Task: estimate the r2SCAN+rVV10 result for an unsupported (101) nanosheet comprising 4 cationic layers of orthorhombic Pca21-Hf0.5Zr0.5O2 ([001] polar axis, Hf and Zr on alternating atomic planes, coverage per 37 Å² of 1 OH⁻ (positive face) and 1 H⁺ (negative face)) (remark: not checked against measurements; sensitive to the arrangement of H; the k-mesh can miss a band edge).
Answer: χ (bulk CBM, P⁺ surface) 1.89 eV

Q: What does r2SCAN meta-GGA give for a Zn atom (bonded to 4 O; to 5 O without the defect; 2.98 Å from the defect) at interstitial H (charge -1; as a hydroxyl; nearest metals Ga at 2.3 Å, Ga at 2.3 Å, Zn at 2.8 Å, Zn at 3.0 Å and In at 3.0 Å) in amorphous In-Ga-Zn oxide (In:Ga:Zn = 1:2:1) (remark: not checked against measurements; a learned potential made the glass; metals trap two of the electrons, and in HSE06 such forms are almost never as stable as charge +1; includes a lasting rearrangement of the glass; without the cell's charged background, about 0.2 eV higher per unit of positive charge; with the core hole its sign may differ)?
A: The initial-state Zn 1s core-level binding energy shift relative to the Zn average in the defect-free film is 0.08 eV and the initial-state ΔBE(Zn 1s) vs. the same atom without the defect is 0.22 eV.

Task: estimate the LAK on r2SCAN geometries result for an O atom (of a hydroxyl; neighbours Ga at 1.87 Å (which has 4 O), In at 2.18 Å (6 O); H at 1.028 Å; 1.03 Å from the defect) at interstitial H (charge +1; as a hydroxyl; nearest metals Ga at 2.3 Å, Zn at 2.5 Å, Ga at 2.7 Å, In at 2.7 Å and Ga at 3.0 Å) in amorphous InGaZnO_x (In/Ga/Zn molar ratio 3/2/1) (remark: such values missed their lab check; a learned potential made the glass).
Answer: C_Q (e²qQ/h) of ¹⁷O 4.85 MHz and quadrupole asymmetry parameter η 0.38

Q: What does HSE06 hybrid DFT give for a vacant O site with H introduced at the defect near the boundary between HfO2 and (001)-oriented Ge (in amorphous HfO2, 0.4 Å from interface 1, where the upper (001) face of Ge meets HfO2) (remark: one site in one model; includes a wider rearrangement of the stack; the carrier is trapped on other atoms nearby; the passivant doesn't stay bonded at the defect; not checked against measurements)?
A: The binding energy E_b referenced to an isolated H atom, positive for a bound state, with the defect charge unchanged at +1 is 3.88 eV.

Task: estimate the RPBE//rev-vdW-DF2 result for Si2H6(ad) → SiH3SiH2(ad) + H(ad) on NiSi(111) (Ni/Si-terminated) with dmap precoverage 1.9 nm⁻² (1.54 nm² cell, dmap: 1-dimethylamino-2-propoxide) (remark: an adsorbed state may be short-lived; the layer has a lower arrangement that the search missed; the surface itself rearranges; the reactant is unbound in this method, so this means little).
Answer: activation energy from the adsorbed reactant 0.03 eV

Q: What does r2SCAN ΔSCF on r2SCAN+rVV10 geometries give for a C atom (in C11H10Co2O5; bonded to O and Co; one of 4 alike) of the adsorbed product of the step CCTBA → CO* + C11H10Co2O5* (CCTBA dissociates at its Co-C bond) on bare TiN(100) surface (areal coverage of 0.86 per square nanometer) (remark: its lab check passed, but had no case like this; the product may have lower forms)?
A: The BE(C 1s) relative to the Fermi edge with single-line experimental calibration is 286.09 eV.

Task: estimate the RPBE on r2SCAN+rVV10 geometries result for a ferroelectric o-phase (Pca21) Hf0.5Zr0.5O2 (111) layer between two grounded Ru (0001) contacts (6 cation planes thick, ordered alloy, hcp Ru strained to fit the film, abrupt single-domain model, polarization counted from cubic fluorite, with Sn in place of all the outermost cations at its top interface) (remark: not checked against measurements).
Answer: difference in average electron barrier height of the two interfaces (polarization up minus down) -0.27 eV and net energy change on reversing the polarization from down to up -0.24 J/m²

Task: estimate the r2SCAN+rVV10 result for a surface Si atom (bonded to 3 Si, and to V of the adsorbate; 0.1 Å above the adsorbate-free surface's top heavy atom) beside the adsorbed product of the step Si-H* + V(NMe2)4 → Si-V(NMe2)3* + HNMe2 on Si(100)-(2×1), with one H on each dimer atom (coverage 0.85 per nm²) (remark: the product may have lower forms).
Answer: shortest Si-Si bond distance 2.37 Å, length of the longest silicon–silicon bond 2.41 Å and surface–adsorbate Si–V bond length 2.55 Å

Task: estimate the r2SCAN meta-GGA result for Y migration by the vacancy mechanism in NbN (P-6m2) (on Nb's site, paired with a vacancy of Nb) (remark: not checked against measurements; activation energies built on it missed their lab check).
Answer: barrier to migration parallel to the (001) plane 3.09 eV, upper-bound activation energy for migration in three dimensions 3.40 eV and highest transition-state energy among the impurity hops, referenced to the ground-state impurity–vacancy complex 1.56 eV

Task: estimate the r2SCAN+rVV10 result for the band of the Mo-F stretch of F bonded to Mo (mixed with the Al-O stretch of OH bonded to two Al; the lower in wavenumber of 2 such; one mode per cell) at the reacting site before the step O-H* + O-MoF5* → (O)2MoF4* + HF (earlier: MoF6 binds at O-H and loses F as HF) on hydroxylated alpha-Al2O3 (0001) carrying 15.3 × 10¹⁴ bridging OH/cm² (1.4 nm² supercell) (remark: not checked against measurements; less sure, as it couples to atoms that were held).
Answer: IR intensity per cell with the field normal to the surface 8.4 km/mol

Task: estimate the rev-vdW-DF2//r2SCAN+rVV10 result for the ligand transfer F* + AlCl2(CH3) → Cl* + AlFCl(CH3), which hands Cl to a top Zn atom (originally bonded to 5 F) on ZnF2(110) (1.65 nm² cell) (remark: r2SCAN+rVV10 missed its lab check on barriers; no saddle was found).
Answer: activation energy from the adsorbed state 1.77 eV

Q: What does harmonic transition-state theory on rev-vdW-DF2 give for the reaction (CH3)2NNH2* → N(CH3)2* + NH2* on Ir(111) precovered with 1.9 hfac per nm² (1.61 nm² cell, hfac: hexafluoroacetylacetonate) (remark: this method missed its lab check on clean surfaces' barriers; may be too fast, as any rise to the separated fragments isn't counted)?
A: The log10(k_1/s⁻¹), forward step, T = 200 °C is 11.0, the log10(k_1/s⁻¹), forward step, T = 300 °C is 11.5 and the log10(k_1/s⁻¹), forward step, T = 400 °C is 11.8.

Q: What does PBEsol on rescaled r2SCAN geometries give for an unsupported Ø 0.45 nm nanowire with [100] axial orientation, made of palladium monosilicide (PdSi) (Pnma) (longitudinal transport at 300 K, one 6-atom Pd3Si3 unit per period) (remark: not checked against measurements; partly reconstructed from the ideal cut)?
A: The conductance in the ballistic limit (Fermi energy shifted by -0.2 eV) is 0.704 G₀, the conductance in the ballistic limit (Fermi energy shifted by -0.1 eV) is 0.0446 G₀, the conductance in the ballistic limit (Fermi energy shifted by +0.1 eV) is 0.128 G₀ and the conductance in the ballistic limit (Fermi energy shifted by +0.2 eV) is 1.43 G₀.

Q: What does HSE06 on r2SCAN geometries give for the F-43m GaAs host with thallium incorporated at 3.12% of the gallium lattice positions (6.9×10²⁰ cm⁻³) (periodically repeated neutral dopants, lattice constants fixed at the undoped r2SCAN values, no SOC) (remark: not checked against measurements)?
A: The doping-induced valence band edge shift (aligned at the host cores) is 0.033 eV, the remaining spectral weight at the top of the valence band is 98 %, the fraction of the valence band edge state on thallium is 1.6 %, the CBM energy of the doped crystal relative to the pristine CBM, after alignment at the host cores is -0.009 eV, the remaining spectral weight at the bottom of the conduction band is 100 % and the percentage contribution of thallium to the conduction band minimum (CBM) is 1.9 %.

Task: estimate the r2SCAN+rVV10 on r2SCAN geometries result for one impact of a neutral 35 eV Ar atom on rearranged form of bare β-Si3N4(0001) (incident along the normal, aimed at a point 0.1 Å from the middle of the widest gap between the top atoms, on a line that passes 0.24 Å from N 1.7 Å below the top and 1.54 Å from Si 1.9 Å below the top, slab at 0 K, at the moment of the greatest force on the projectile) (remark: not checked against measurements; one trajectory, not a mean).
Answer: potential energy referenced to the undisturbed surface and a distant projectile 12.49 eV

Q: What does PW6B95-D3(BJ)//ωB97X-D3(BJ) give for an intermediate of the gas-phase ligand exchange Co(CH2CHCH2)(CO)3 + Al(C2H5)3 → Co(C2H5)(CO)3 + Al(CH2CHCH2)(C2H5)2 (singlet, with both the old and the new bonds) (remark: not checked against measurements)?
A: The ΔH(298 K) relative to separated reactants is 34.9 kJ mol⁻¹.

Q: What does rev-vdW-DF2 give for the loss of one H atom from adsorbed CCHCHCHO to the Pt(111) surface, leaving CCHCHCO* and H* (remark: not checked against measurements)?
A: The reaction energy at infinite separation of the adsorbed species is -0.46 eV.

Q: What does r2SCAN meta-GGA give for an extra B atom in amorphous WN (in one cell, at the most stable site, with nearby atoms N 1.45, N 1.47, N 1.48, W 2.50, W 2.69, W 2.82, W 2.92 Å away) (remark: a most stable site has a host atom moved to another place, and a lower one may have been missed; a learned potential made the glass)?
A: The lowest of the three normal-mode frequencies of boron in a rigid host is 470 1/cm, the B vibrational frequency (host atoms fixed, middle of three modes) is 901 1/cm and the ν_max of the three B modes (host fixed) is 995 1/cm.

Q: What does optB88-vdW on rev-vdW-DF2 geometries give for an ordered monolayer of the thiol C12H23F3S (R-SH → RS* + H*, R = 12,12,12-trifluorododecyl, H* on a surface anion) on bare GaN(10-10) surface (packing density 3.04 molecules/nm², 1 per supercell) (remark: this kind of calculation missed its lab check; such changes were mostly too negative)?
A: The WF shift vs. uncoated substrate (flat-band vacuum-level step) is 0.65 eV.

Q: What does ωB97X-D3(BJ) give for the post-reaction complex of the ligand exchange InF3 + In(CH3)3 → In(CH3)F2 + In(CH3)2F in the gas phase (spin-zero state)?
A: The indium–fluorine distance for the bond that the reaction cleaves is 2.09 Å, the Mayer bond order of the In–F bond broken in the reaction is 0.43, the indium–carbon distance for the bond that the reaction cleaves is 5.02 Å, the Mayer bond order of the In–C bond broken in the reaction is 0.00, the In–C distance (bond formed in the reaction) is 2.11 Å and the Mayer bond index of the In-C bond that the reaction creates is 1.12.

Task: estimate the HSE06 ΔSCF on r2SCAN+rVV10 geometries result for an O atom (in CH3O3S; bonded to S; accepting an H bond from O; one of 2 alike) of the adsorbed product of the step OH* + MeSO3H → O3SMe* + H2O on OH-terminated β-Ga2O3(010) with 5.8 terminal and 5.8 bridging hydroxyls per nm² (areal coverage of 0.73 per square nanometer) (remark: not checked against measurements; the product may have lower forms).
Answer: O 1s binding energy shift relative to O bonded to S in gas-phase methanesulfonic acid -1.49 eV

Q: What does HSE06 hybrid DFT give for an As_Si substituent at a Si dangling-bond site with three N back-bonds near the Si3N4/polar-GaN interfaces (1.0 Å into amorphous Si3N4 from interface 2 (N face, (000-1), of GaN)) (remark: one site in one model; shallow levels aren't counted; includes a wider rearrangement of the stack)?
A: The equilibrium trap charge state with the Fermi level at E_v of GaN is 1 e and the q(E_F = E_CBM), GaN is 0.00 e.

Q: What does r2SCAN+rVV10 give for isolated Au_ad on Ag(111) (biaxial tension, ε = 3%)?
A: The adatom–Ag bond length (shortest) at the most stable site is 2.69 Å, the h_ad at the global-minimum site (zero at the clean surface's outermost atom) is 2.00 Å, the Bader charge in the most favourable adsorption site is -0.34 e, the magnitude of the adatom's Hirshfeld magnetic moment (spin only) at the lowest-energy site is 0.00 μB and the E(hcp) − E(fcc) is 0.019 eV.

Task: estimate the LAK on r2SCAN geometries result for 3C-SiC:Be (F-43m, [Be] = 1.5×10²¹ cm⁻³, 3.12% of Si sites) (neutral dopants in a periodic supercell, lattice constants fixed at the undoped r2SCAN values, 3m site symmetry, without SOC) (remark: not checked against measurements).
Answer: theoretical undoped host band gap 2.134 eV

Task: estimate the r2SCAN with semicore states result for an O atom (bonded to 4 In at 2.16 to 2.28 Å) in non-crystalline In-Ga oxide of metal composition In:Ga = 3:1 (quenched, defect-free, sample ID 8) (remark: such values missed their lab check; a learned potential made the glass).
Answer: C_Q (e²qQ/h) of ¹⁷O 3.53 MHz

Q: What does r2SCAN + T-matrix and Boltzmann transport give for the point defect Si(In) in indium nitride (InN) (charge state +1, free-carrier scattering neglected, defect concentration 1 × 10²⁰ cm⁻³, T = 300 K, RTA) (remark: this method missed its lab check on dopants that give free carriers; the defect's scattering is probably a little low)?
A: The phonon frequency at 50% cumulative lattice thermal conductivity is 1.6 THz and the mean free path below which phonons carry 50% of the heat is 410 nm.

Task: estimate the HSE06 ΔSCF on r2SCAN geometries result for a metal with a share of the trapped electrons at an O vacancy holding one H (charge -1; with two electrons trapped on metals) in a-In2O3 (remark: not checked against measurements; a learned potential made the glass; without the cell's charged background, about 0.2 eV higher per unit of positive charge; most sites may ionize in a larger cell; some sites aren't minima in HSE06; some sites include a lasting rearrangement of the glass; most sites are probably less stable than at charge +1).
Answer: In 3d BE shift vs. the defect-free film's In mean (average of 17 In sites) -0.36 eV, lowest In 3d binding energy shift among 17 In sites with respect to the In average in the defect-free film -0.84 eV, XPS binding-energy shift of In 3d from the indium average in the defect-free film (highest value among 17 sites where the probed atom is In) 0.05 eV, In 3d XPS binding-energy shift from the element's average in the defect-free film (mean over the 3 sites 3-fold coordinated by O) -0.43 eV, In 3d XPS binding-energy shift from the element's average in the defect-free film (mean over the 8 sites 4-fold coordinated by O) -0.41 eV and In 3d XPS binding-energy shift from the element's average in the defect-free film (mean over the 5 sites 5-fold coordinated by O) -0.28 eV

Task: estimate the DD-PBE0 on HSE06 geometries result for the (Zr(Y) + O(i)) complex in cubic yttria (Ia-3) (charge 0, spin 1/2, on the Y site with 6 O at a mean 2.28 Å, about C1 symmetry, nucleus: Y with 7 O at 2.24 to 2.48 Å, 2.3 Å from the atom with the most spin) (remark: this charge is never the stable one).
Answer: atomic spin population (Voronoi partitioning) -0.006 electrons

Q: What does rev-vdW-DF2//r2SCAN+rVV10 give for the reaction GeH4(g) → GeH3* + H* (dissociative adsorption) at two neighbouring top atoms (bare C and bare C) on otherwise H-covered (000-1) surface of 4H-SiC (surface cell area 0.98 nm²) (remark: r2SCAN+rVV10 missed its lab check on barriers; a lower path may exist; a spin crossing wasn't calculated; its electronic state is in doubt; the saddle covers only part of the step)?
A: The activation energy from the adsorbed state is 0.07 eV, the ΔE_TS with reactants at infinite separation as reference is -0.19 eV, the reverse reaction barrier is 3.97 eV and the overall reaction barrier, maximum energy rise from any state to a subsequent state is 0.07 eV.

Q: What does r2SCAN meta-GGA give for a Ga atom (bonded to 4 O; 3.78 Å from the defect) at interstitial H (charge +1; as a hydroxyl; nearest metals Ga at 2.2 Å, Ga at 2.4 Å, Ga at 2.5 Å, In at 2.9 Å and Ga at 3.3 Å) in non-crystalline In-Ga oxide of metal composition In:Ga = 1:2 (remark: not checked against measurements; a learned potential made the glass; without the cell's charged background, about 0.2 eV higher per unit of positive charge; with the core hole its sign may differ)?
A: The initial-state Ga 1s core-level binding energy shift relative to the Ga average in the defect-free film is -0.15 eV and the initial-state ΔBE(Ga 1s) vs. the same atom without the defect is 0.06 eV.

Task: estimate the HSE06-D3(BJ)//r2SCAN+rVV10 result for the etch step *Ga + *OH + HF(g) + NH3(g) → *Ga-F + H2O(g) + NH3(g) (HF turning OH into H2O, with NH3 as the proton's relay) on OH/H-terminated GaAs(110) (OH on every top Ga, H on every top As) (surface unit cell of 1.35 nm²) (remark: not checked against measurements; a lower path may exist; the surface is metastable, as it has a lower form).
Answer: activation energy from the adsorbed state 0.27 eV, saddle-point energy relative to the separated reactants -1.03 eV, reverse barrier from the adsorbed products 0.47 eV and overall activation barrier including product desorption (maximum energy increase from any state to a subsequent one) 1.15 eV

Q: What does r2SCAN ΔSCF give for the (Be(C) + Si(C)) complex in carbon (C) (Fd-3m) (charge 0, atom: Be with 6 C at 1.62 to 1.95 Å and 1 Si at 1.95 Å, part of the defect) (remark: such values missed their lab check, which had only other elements; one k-point can split like atoms by about 0.3 eV)?
A: The Be 1s BE shift referenced to the beryllium-on-carbon defect with charge -2 is 6.68 eV.